First-principles data

When C₃Hf₄O(2 0 1) surface (Cmmm, No. 65) (slab: large) is calculated with RPBE, the RPBE ΔE_ads(*H) is -0.04 eV. We ran RPBE on SmNi2Sb2 (P4/nmm) and found that its RPBE ΔE_ads(*H) is -0.607 eV and its adsorption energy of CO calculated with the RPBE functional is -1.53 eV. When Nb₂S(0 0 1) surface (P4/nmm, No. 129) (slab: large) is calculated with RPBE, the RPBE ΔE_ads(*H) is 0.63 eV, the RPBE ΔE_ads(*Cl) is 0.04 eV and the difference in energy of adsorption (H minus Cl) at the GGA-RPBE level is 0.60 eV. We ran RPBE on the (0001) surface of Sr2ZnAl (R3m) and found that its RPBE ΔE_ads(*H) is -0.47 eV, its adsorption energy of CO calculated with the RPBE functional is -0.83 eV and its RPBE adsorption energy of H relative to that of CO is 0.36 eV. When the (1 0 0) face of aurostibite (AuSb₂) is calculated with RPBE, the RPBE ΔE_ads(*H) is 0.43 eV, the RPBE ΔE_ads(*O) is 1.15 eV and the difference in energy of adsorption (H minus O) at the GGA-RPBE level is -0.72 eV. We ran RPBE on BiNi₂SbSr (P2₁/m, No. 11) and found that its RPBE ΔE_ads(*H) is -0.227 eV. When BCoW(2 1 0) surface (Pnma, No. 62) is calculated with RPBE, the RPBE ΔE_ads(*H) is -0.72 eV, the RPBE ΔE_ads(*N) is -1.04 eV and the difference in energy of adsorption (H minus N) at the GGA-RPBE level is 0.32 eV. We ran RPBE on Hg₅Lu₃Tl(101̄0) surface (P6₃/mcm, No. 193) (remark: relaxed again to a volume 8% larger than its try's) and found that its RPBE ΔE_ads(*H) is -0.45 eV.